First-principles data

HSE06 hybrid DFT gives the (100) surface plane of krauskopfite (BaSi2O4(OH)2·2H2O) (H (out of OH) termination above half a plane of O2H2, H, O (out of OH) and O, from the bulk band edges) an electron affinity of 0.18 eV.

r2SCAN meta-GGA gives the (111) surface of Zr3TiO in Pm-3m (ending in half a plane of O over Zr3Ti) a surface energy γ of 1.88 J m-2.